r²SCAN run on As vacancy with 2 added F near the interface of Al₂O₃ on As-terminated In₀.₅Ga₀.₅As(001), 1.1 Å deep in In₀.₅Ga₀.₅As, interface 1, top As-terminated In₀.₅Ga₀.₅As(001)/Al₂O₃ interface (remark: one site in one model; shallow levels aren't counted) finished: lowest-energy charge state over the entire In₀.₅Ga₀.₅As bandgap = 1 e